When Co on Si's site in 3C-SiC in F-43m (3C polytype, charge -1, spin 2, about D2d symmetry, nucleus: C with 3 Si at 1.85 Å and 1 Co at 1.99 Å, 1.99 Å from the atom with the most spin, mean of 4 alike) is calculated with hybrid DFT (HSE06), the ¹³C hyperfine A-tensor eigenvalue closest to zero is 4.58 MHz, the principal ¹³C hyperfine coupling constant of intermediate magnitude is 5.13 MHz, the principal ¹³C hyperfine coupling constant of largest magnitude is 16.9 MHz and the core contribution to A_iso(¹³C) is -4.49 MHz.